Computed values

spinel ZnIn2O4 (Fd-3m) (species: H2O) was studied in hybrid DFT (HSE06), where its energy given off on taking up H2O equals 0.72 eV per molecule and its mass that the first step takes up as H2O equals 15.1 %. Nd2CuO4-type La₂PdO₄ (species: H2O) was studied in DFT (r2SCAN), where its energy given off on taking up H2O equals 1.31 eV per molecule and its mass that the first step takes up as H2O equals 2.0 %. Within r²SCAN+rVV10, Ba2MgCl6 (P21/c) (species: H2O) is found to have an energy given off on taking up H2O of 1.01 eV per molecule and a mass that the first step takes up as H2O of 3.5 %.